Computed values

Task: estimate the r2SCAN result for the (111) facet of diamond cubic Si (#227) (15.7 Å film, hydrogen-capped).
Answer: CBM depth below vacuum 3.80 eV